Calculated properties

compound; symmetry; method; result
orthorhombic Mg3GaAs3; #62; r2SCAN with spin–orbit coupling; "energy separation of the spin-split valence bands 0.00 meV; valence-band linear Rashba/Dresselhaus spin-splitting coefficient 0.00 eV Å; energy separation of the spin-split conduction bands 0.00 meV; spin-splitting strength α in the conduction band 0.00 eV Å"
tetragonal Zr2Pd2GaSb; #122; r2SCAN with spin–orbit coupling; "energy separation of the spin-split valence bands 0.00 meV; energy separation of the spin-split conduction bands 0.00 meV; spin-splitting strength α in the conduction band 0.14 eV Å"
monoclinic NaLiHgTe2; #12; r2SCAN with spin–orbit coupling; "energy separation of the spin-split valence bands 0.00 meV; valence-band linear Rashba/Dresselhaus spin-splitting coefficient 0.00 eV Å; energy separation of the spin-split conduction bands 0.00 meV; spin-splitting strength α in the conduction band 0.00 eV Å"
monoclinic Ba6Si2HBr3; #12; r2SCAN with spin–orbit coupling; "energy separation of the spin-split valence bands 0.00 meV; valence-band linear Rashba/Dresselhaus spin-splitting coefficient 0.00 eV Å; energy separation of the spin-split conduction bands 0.00 meV; spin-splitting strength α in the conduction band 0.00 eV Å"
monoclinic MgSnF4; #15; r2SCAN with spin–orbit coupling; "energy separation of the spin-split valence bands 0.00 meV; valence-band linear Rashba/Dresselhaus spin-splitting coefficient 0.00 eV Å; energy separation of the spin-split conduction bands 0.00 meV; spin-splitting strength α in the conduction band 0.00 eV Å"
monoclinic Na2Ti(BO3)2; #12; r2SCAN with spin–orbit coupling; "energy separation of the spin-split valence bands 0.00 meV; valence-band linear Rashba/Dresselhaus spin-splitting coefficient 0.00 eV Å; energy separation of the spin-split conduction bands 0.00 meV; spin-splitting strength α in the conduction band 0.00 eV Å"
BaZr(BO3)2; R-3; r2SCAN with spin–orbit coupling; "energy separation of the spin-split valence bands 0.00 meV; valence-band linear Rashba/Dresselhaus spin-splitting coefficient 0.00 eV Å; energy separation of the spin-split conduction bands 0.00 meV; spin-splitting strength α in the conduction band 0.00 eV Å"
orthorhombic niobium oxide trifluoride; #39; r2SCAN with spin–orbit coupling; "energy separation of the spin-split valence bands 0.00 meV; energy separation of the spin-split conduction bands 0.00 meV; spin-splitting strength α in the conduction band 0.11 eV Å"
orthorhombic YScS3; #62; r2SCAN with spin–orbit coupling; "energy separation of the spin-split valence bands 0.00 meV; valence-band linear Rashba/Dresselhaus spin-splitting coefficient 0.00 eV Å; energy separation of the spin-split conduction bands 0.00 meV; spin-splitting strength α in the conduction band 0.00 eV Å"
C5H7N3O2; P-1; r2SCAN with spin–orbit coupling; "energy separation of the spin-split valence bands 0.00 meV; valence-band linear Rashba/Dresselhaus spin-splitting coefficient 0.00 eV Å; energy separation of the spin-split conduction bands 0.00 meV; spin-splitting strength α in the conduction band 0.00 eV Å"
monoclinic C8H8F4I2N2; #14; r2SCAN with spin–orbit coupling; "energy separation of the spin-split valence bands 0.00 meV; valence-band linear Rashba/Dresselhaus spin-splitting coefficient 0.00 eV Å; energy separation of the spin-split conduction bands 0.00 meV; spin-splitting strength α in the conduction band 0.00 eV Å"
monoclinic AgBiBr4; #10; r2SCAN with spin–orbit coupling; "energy separation of the spin-split valence bands 0.00 meV; valence-band linear Rashba/Dresselhaus spin-splitting coefficient 0.00 eV Å; energy separation of the spin-split conduction bands 0.00 meV; spin-splitting strength α in the conduction band 0.00 eV Å"
orthorhombic dimagnesium silicate; #36; r2SCAN with spin–orbit coupling; "energy separation of the spin-split valence bands 0.00 meV; energy separation of the spin-split conduction bands 0.00 meV"
hexagonal KMgP3O9; #188; r2SCAN with spin–orbit coupling; "energy separation of the spin-split valence bands 0.00 meV; energy separation of the spin-split conduction bands 0.00 meV"
orthorhombic GeOCl2; #52; r2SCAN with spin–orbit coupling; "energy separation of the spin-split valence bands 0.00 meV; valence-band linear Rashba/Dresselhaus spin-splitting coefficient 0.00 eV Å; energy separation of the spin-split conduction bands 0.00 meV; spin-splitting strength α in the conduction band 0.00 eV Å"
Bi2MoO6; Pbca; r2SCAN with spin–orbit coupling; "energy separation of the spin-split valence bands 0.00 meV; valence-band linear Rashba/Dresselhaus spin-splitting coefficient 0.00 eV Å; energy separation of the spin-split conduction bands 0.00 meV; spin-splitting strength α in the conduction band 0.00 eV Å"
monoclinic Na4PdU3N8; #12; r2SCAN with spin–orbit coupling; "energy separation of the spin-split valence bands 0.00 meV; valence-band linear Rashba/Dresselhaus spin-splitting coefficient 0.00 eV Å; energy separation of the spin-split conduction bands 0.00 meV; spin-splitting strength α in the conduction band 0.00 eV Å"
trigonal CaCl2·6H2O; #150; r2SCAN with spin–orbit coupling; "energy separation of the spin-split valence bands 0.00 meV; energy separation of the spin-split conduction bands 0.00 meV"
orthorhombic Cs2NaTlSb2; #72; r2SCAN with spin–orbit coupling; "energy separation of the spin-split valence bands 0.00 meV; valence-band linear Rashba/Dresselhaus spin-splitting coefficient 0.00 eV Å; energy separation of the spin-split conduction bands 0.00 meV; spin-splitting strength α in the conduction band 0.00 eV Å"
hexagonal AgCuAl2O4; #187; r2SCAN with spin–orbit coupling; "energy separation of the spin-split valence bands 1 meV; energy separation of the spin-split conduction bands 0.00 meV"
monoclinic Zn2ZrF8; #12; r2SCAN with spin–orbit coupling; "energy separation of the spin-split valence bands 0.00 meV; valence-band linear Rashba/Dresselhaus spin-splitting coefficient 0.00 eV Å; energy separation of the spin-split conduction bands 0.00 meV; spin-splitting strength α in the conduction band 0.00 eV Å"
orthorhombic LaBiGeO5; #61; r2SCAN with spin–orbit coupling; "energy separation of the spin-split valence bands 0.00 meV; valence-band linear Rashba/Dresselhaus spin-splitting coefficient 0.00 eV Å; energy separation of the spin-split conduction bands 0.00 meV; spin-splitting strength α in the conduction band 0.00 eV Å"
triclinic AgBr4Cl; #2; r2SCAN with spin–orbit coupling; "energy separation of the spin-split valence bands 0.00 meV; valence-band linear Rashba/Dresselhaus spin-splitting coefficient 0.00 eV Å; energy separation of the spin-split conduction bands 0.00 meV; spin-splitting strength α in the conduction band 0.00 eV Å"
tetragonal C20H20AgF6N4P; #82; r2SCAN with spin–orbit coupling; "energy separation of the spin-split valence bands 1 meV; energy separation of the spin-split conduction bands 0.00 meV"
monoclinic FrZnH3; #14; r2SCAN with spin–orbit coupling; "energy separation of the spin-split valence bands 0.00 meV; valence-band linear Rashba/Dresselhaus spin-splitting coefficient 0.00 eV Å; energy separation of the spin-split conduction bands 0.00 meV; spin-splitting strength α in the conduction band 0.00 eV Å"
triclinic Rb2LiPS4; #2; r2SCAN with spin–orbit coupling; "energy separation of the spin-split valence bands 0.00 meV; valence-band linear Rashba/Dresselhaus spin-splitting coefficient 0.00 eV Å; energy separation of the spin-split conduction bands 0.00 meV; spin-splitting strength α in the conduction band 0.00 eV Å"
C13H9AgN4O3; Cc; r2SCAN with spin–orbit coupling; "energy separation of the spin-split valence bands 0.00 meV; energy separation of the spin-split conduction bands 0.00 meV"
triclinic C5H6O4; #2; r2SCAN with spin–orbit coupling; "energy separation of the spin-split valence bands 0.00 meV; valence-band linear Rashba/Dresselhaus spin-splitting coefficient 0.00 eV Å; energy separation of the spin-split conduction bands 0.00 meV; spin-splitting strength α in the conduction band 0.00 eV Å"
orthorhombic LaClF2; #63; r2SCAN with spin–orbit coupling; "energy separation of the spin-split valence bands 0.00 meV; valence-band linear Rashba/Dresselhaus spin-splitting coefficient 0.00 eV Å; energy separation of the spin-split conduction bands 0.00 meV; spin-splitting strength α in the conduction band 0.00 eV Å"
trigonal strontium metavanadate; #162; r2SCAN with spin–orbit coupling; "energy separation of the spin-split valence bands 0.00 meV; valence-band linear Rashba/Dresselhaus spin-splitting coefficient 0.00 eV Å; energy separation of the spin-split conduction bands 0.00 meV; spin-splitting strength α in the conduction band 0.00 eV Å"
triclinic C12H12F12; #2; r2SCAN with spin–orbit coupling; "energy separation of the spin-split valence bands 0.00 meV; valence-band linear Rashba/Dresselhaus spin-splitting coefficient 0.00 eV Å; energy separation of the spin-split conduction bands 0.00 meV; spin-splitting strength α in the conduction band 0.00 eV Å"
orthorhombic MgInGaO4; #74; r2SCAN with spin–orbit coupling; "energy separation of the spin-split valence bands 0.00 meV; valence-band linear Rashba/Dresselhaus spin-splitting coefficient 0.00 eV Å; energy separation of the spin-split conduction bands 0.00 meV; spin-splitting strength α in the conduction band 0.00 eV Å"